DFT results

CsKS2 [P-62m] was studied in PBEsol+D3 (remark: doubtful: it includes the strain energy of another functional's geometry), where its KS–CsS mixing energy (P$\bar{6}$2m endmembers as reference) equals 16.62 meV atom⁻¹.